formula & symmetry & system & functional & remark & result \\
\hline
TiVO$_3$ & R3c & on the lattice of CrVO3 & PBEsol & - & DOS within ~0.2 eV of E$_F$ 0.499 states/eV per atom; spin polarization P close to the Fermi level 60.93 %; maximum atom-resolved spin moment 0.906 Bohr magnetons \\
BAlAsSb & Pmm2 & on the lattice of BAlPSb & PBE & - & DOS within ~0.2 eV of E$_F$ 0.247 states/eV per atom; ⟨v$_F$⟩ 5.216 10⁵ m/s \\
Ta$_2$TiCN$_2$ & Amm2 & - & rev-vdW-DF2 & - & DOS within ~0.2 eV of E$_F$ 0.473 states/eV per atom \\
CsCl-type LiAg & - & +2% uniaxial strain along [110] & PBEsol & - & DOS within ~0.2 eV of E$_F$ 0.296 states/eV per atom; strain energy per atom 1.020 meV atom⁻¹; uniaxial stress (tension positive) 0.946 GPa \\
TiCoSi & P-62m & - & PBE & - & DOS within ~0.2 eV of E$_F$ 0.757 states/eV per atom \\
MnNiSbI & P3m1 & - & PBEsol & - & DOS within ~0.2 eV of E$_F$ 0.539 states/eV per atom; ⟨v$_F$⟩ 3.736 10⁵ m/s; spin polarization P close to the Fermi level 20.67 %; maximum atom-resolved spin moment 3.437 Bohr magnetons \\
rock-salt ZnS & - & - & PBEsol & doubtful & DOS within ~0.2 eV of E$_F$ 0.134 states/eV per atom \\
AgIn & C2/m & +3% biaxial strain in the (001) plane, other dimensions held & PBEsol & - & DOS within ~0.2 eV of E$_F$ 0.341 states/eV per atom; ⟨v$_F$⟩ 11.60 10⁵ m/s; strain energy per atom 15.36 meV atom⁻¹; mean in-plane stress σ$_∥$ (positive = tensile) 3.678 GPa \\
CaCu$_5$ & P6/mmm & - & PBE & - & DOS within ~0.2 eV of E$_F$ 0.423 states/eV per atom \\
PdTa2S3Se3 & - & sheet, +4.8% uniaxial strain in its plane, at right angles to a shortest lattice vector & PBE & - & DOS within ~0.2 eV of E$_F$ 0.121 states/eV per atom; strain energy per atom 18.97 meV atom⁻¹; 2D uniaxial stress σ (positive in tension) 3.615 N/m \\
SrZrNi4P4 & C2/m & at 6 GPa & revPBE & - & DOS within ~0.2 eV of E$_F$ 0.318 states/eV per atom \\
RhPt & R-3m & +3.6% shear strain between [1-100] and [11-20] & LDA & - & DOS within ~0.2 eV of E$_F$ 1.667 states/eV per atom; ⟨v$_F$⟩ 4.344 10⁵ m/s \\
Sr$_2$CuO$_4$ & I4/mmm & - & LDA & doubtful & DOS within ~0.2 eV of E$_F$ 0.434 states/eV per atom \\
orthorhombic PtSi & - & - & LAK & - & DOS within ~0.2 eV of E$_F$ 0.215 states/eV per atom \\
ordered InAs$_{0.25}$Sb$_{0.75}$ & Amm2 & on the lattice of Ga4AsSb3 & PBEsol & doubtful & DOS within ~0.2 eV of E$_F$ 0.026 states/eV per atom \\
CuGeSb$_2$S$_5$ & P3m1 & +1% biaxial strain in the (0001) plane & LDA (VWN) & - & DOS within ~0.2 eV of E$_F$ 0.470 states/eV per atom \\